Simulation summary

| Compound | System | Method | Remark | Result |
|---|---|---|---|---|
| amorphous In-Ga-Zn-O (In:Ga:Zn = 1:1:4) | O atom (bonded to 2 In and 2 Zn; 3.72 Å from the defect) at interstitial H (charge -1; as a hydroxyl; nearest metals Ga at 2.5 Å, Zn at 2.6 Å, Zn at 2.6 Å, In at 2.6 Å and Zn at 2.7 Å) | HSE06 on r²SCAN geometries | such values missed their lab check; a learned potential made the glass; it may ionize in a larger cell; metals trap two of the electrons, and in HSE06 such forms are almost never as stable as charge +1 | ¹⁷O QCC (C_Q) -3.27 MHz |
| amorphous In-Ga-Zn oxide (In:Ga:Zn = 3:1:1) | O atom (bonded to 3 In and 1 Zn; 3.47 Å from the defect) at interstitial H (charge -1; as a hydroxyl; nearest metals In at 2.7 Å, In at 2.8 Å, In at 2.9 Å, In at 3.0 Å and Zn at 3.1 Å) | r²SCAN | such values missed their lab check; a learned potential made the glass; metals trap two of the electrons, and in HSE06 such forms are almost never as stable as charge +1; includes a lasting rearrangement of the glass | ¹⁷O QCC (C_Q) 1.73 MHz; quadrupole asymmetry parameter η 0.83 |
| amorphous In-Ga-Zn-O (In:Ga:Zn = 2:1:1) | O atom (bonded to 3 In and 1 Zn; 3.50 Å from the defect) (the lower in coupling of 2 such) at an O vacancy (charge 0; the missing O was bonded to 2 In and 1 Ga; nearest metals Ga at 1.6 Å, In at 1.7 Å, In at 2.2 Å, Zn at 3.8 Å and In at 3.9 Å) | HSE06 on r²SCAN geometries | such values missed their lab check; a learned potential made the glass | ¹⁷O QCC (C_Q) 2.20 MHz |
| amorphous InGaZnO4 of low density (5.53 g/cm³) | O atom (bonded to 2 Ga and 1 Zn; 3.12 Å from the defect) at an O vacancy (charge 0; the missing O was bonded to 1 In and 2 Ga; nearest metals Ga at 1.6 Å, In at 1.7 Å, Ga at 2.5 Å, Zn at 3.0 Å and Ga at 3.5 Å) | HSE06 on r²SCAN geometries | such values missed their lab check; a learned potential made the glass | ¹⁷O QCC (C_Q) 5.16 MHz |
| amorphous In-Ga-Zn-O (In:Ga:Zn = 1:3:6) | O atom (bonded to 3 Zn at 1.87 to 1.92 Å), quenched structure 1, no defects | LAK on r²SCAN geometries | such values missed their lab check; a learned potential made the glass; the sign means little, as η is near 1 | ¹⁷O QCC (C_Q) -2.58 MHz |
| gallium zinc oxide (amorphous, 1 Ga per 5 Zn) | O atom (bonded to 1 Ga and 2 Zn; 3.93 Å from the defect) at interstitial H (charge +1; as a hydroxyl; nearest metals Zn at 2.4 Å, Zn at 2.4 Å, Zn at 2.6 Å, Zn at 2.8 Å and Zn at 2.8 Å) | HSE06 on r²SCAN geometries | such values missed their lab check; a learned potential made the glass; includes a lasting rearrangement of the glass | ¹⁷O QCC (C_Q) 5.52 MHz |
| gallium zinc oxide (amorphous, 2 Ga per 1 Zn) | O atom (bonded to 3 Ga at 1.88 to 1.95 Å), quenched structure 1, no defects | LAK on r²SCAN geometries | such values missed their lab check; a learned potential made the glass | ¹⁷O QCC (C_Q) 6.43 MHz |
| amorphous In-Ga-Zn oxide (In:Ga:Zn = 1:1:2) | O atom (bonded to 1 Ga and 3 Zn at 1.87 to 2.21 Å), defect-free, quenched sample 3 | LAK on r²SCAN geometries | such values missed their lab check; a learned potential made the glass | ¹⁷O QCC (C_Q) -4.34 MHz |
| amorphous In-Ga-Zn oxide (In:Ga:Zn = 10:1:1) | O atom (bonded to 3 In and 1 Ga; 3.69 Å from the defect) at an O vacancy (charge 0; the missing O was bonded to 2 In and 1 Ga; nearest metals In at 1.7 Å, In at 1.8 Å, Ga at 2.2 Å, In at 3.6 Å and Zn at 3.8 Å) | HSE06 on r²SCAN geometries | such values missed their lab check; a learned potential made the glass; it may ionize in a larger cell | ¹⁷O QCC (C_Q) -2.13 MHz |
| amorphous In-Ga oxide (In:Ga = 2:1) | O atom (bonded to 4 In; 3.17 Å from the defect) at an O vacancy (charge +2; the missing O was bonded to 3 In and 1 Ga; nearest metals In at 2.1 Å, Ga at 2.1 Å, In at 2.4 Å, In at 2.7 Å and Ga at 3.1 Å) | r²SCAN | such values missed their lab check; a learned potential made the glass | ¹⁷O QCC (C_Q) 2.04 MHz; quadrupole asymmetry parameter η 0.62 |
| indium zinc oxide (amorphous, 1 In per 1 Zn) | O atom (bonded to 2 In and 1 Zn; 3.44 Å from the defect) at interstitial H (charge +1; as a hydroxyl; nearest metals In at 2.6 Å, In at 2.6 Å, In at 2.7 Å, In at 2.8 Å and In at 2.8 Å) | LAK on r²SCAN geometries | such values missed their lab check; a learned potential made the glass; includes a lasting rearrangement of the glass | ¹⁷O QCC (C_Q) 4.90 MHz |
| amorphous In-Ga oxide (In:Ga = 1:5) | O atom (neighbours Ga at 1.87 Å (which has 4 O), Ga at 1.93 Å (4 O), Ga at 2.01 Å (4 O); 1.69 Å from the defect) at an O vacancy (charge +2; the missing O was bonded to 3 Ga; nearest metals Ga at 1.7 Å, Ga at 2.1 Å, Ga at 2.2 Å, Ga at 2.4 Å and Ga at 3.2 Å) | r²SCAN | such values missed their lab check; a learned potential made the glass | ¹⁷O QCC (C_Q) 5.96 MHz; quadrupole asymmetry parameter η 0.23 |
| amorphous Ga-Zn oxide (Ga:Zn = 1:2) | O atom (bonded to 2 Ga and 1 Zn at 1.81 to 1.99 Å) (the higher in coupling of 2 such), defect-free, quenched sample 1 | r²SCAN | such values missed their lab check; a learned potential made the glass | ¹⁷O QCC (C_Q) 5.22 MHz; quadrupole asymmetry parameter η 0.80 |
| amorphous In-Ga-Zn-O (In:Ga:Zn = 1:4:1) | O atom (bonded to 1 In and 2 Ga; 2.78 Å from the defect) at an O vacancy (charge +2; the missing O was bonded to 1 In and 2 Ga; nearest metals In at 2.2 Å, Ga at 2.7 Å, Ga at 2.8 Å, In at 3.3 Å and Ga at 3.5 Å) | LAK on r²SCAN geometries | such values missed their lab check; a learned potential made the glass | ¹⁷O QCC (C_Q) -4.22 MHz |
| amorphous In-Ga-Zn-O (In:Ga:Zn = 3:1:2) | O atom (bonded to 2 In and 1 Zn; to 3 In without the defect; 3.88 Å from the defect) at an O vacancy holding two H (charge +2; as one H on metal and a hydroxyl; the missing O was bonded to 1 In, 1 Ga and 2 Zn; nearest metals Zn at 1.7 Å, Ga at 2.0 Å, Zn at 2.1 Å, In at 3.0 Å and Ga at 3.4 Å) | LAK on r²SCAN geometries | such values missed their lab check; a learned potential made the glass; includes a lasting rearrangement of the glass | ¹⁷O QCC (C_Q) 4.07 MHz |
| amorphous Ga-Zn oxide (Ga:Zn = 5:1) | O atom (bonded to 3 Ga at 1.83 to 1.89 Å), defect-free, quenched sample 1 | LAK on r²SCAN geometries | such values missed their lab check; a learned potential made the glass | ¹⁷O QCC (C_Q) 4.40 MHz |